According to r2SCAN with spin–orbit coupling, monoclinic C9H9F3N2O3S (P2_1) has a valence-band spin-splitting energy of 1 meV and a spin-splitting energy ΔE (CB) of 0.00 meV.